Computed values

1. Li4I2BrCl (Pmn21): r2SCAN+rVV10 electron DOS mass mde 0.41 mₑ, Nc at 300 K 6.6e+18 cm^-3, energy offset of the second conduction band from the first 0.92 eV, hole effective mass 1.2 mₑ, hole density-of-states effective mass 3.1 mₑ, effective density of states for holes at T = 300 K 1.4e+20 cm^-3
2. orthorhombic V6W5Mn (Immm, orthorhombic): DFT-r2SCAN ΔEf -0.07 eV per atom
3. orthorhombic PuPd5 (Cmmm, orthorhombic): DFT-r2SCAN resistivity–mean free path product along the worst axis 24.6 ×10⁻¹⁶ Ω m², degree of spin polarization of the current -39 %
4. monoclinic Ba2PdCu2 (C2/m, monoclinic): DFT-r2SCAN NN Cu–Cu separation 2.44 Å, closest Pd–Cu contact distance 2.60 Å, closest Ba–Cu contact distance 3.18 Å